{"compound": "cubic elemental silicon (Si)", "space_group": "Fd-3m, no. 227", "system": "La interstitial at the 90° Shockley partial dislocation, Burgers vector 1/6⟨112⟩, line along ⟨110⟩, glide plane (111), core structure: glide set, with the double-period reconstruction, one defect per 15.4 Å of line", "method": "HSE06 on r²SCAN geometries", "remark": "the same calculation in r2SCAN missed its lab check", "binding energy to the dislocation (positive if they attract, Fermi level 0.09 eV above the valence band) [eV]": 3.27, "binding energy to the dislocation (positive if they attract, Fermi level 0.97 eV above the valence band) [eV]": 2.53}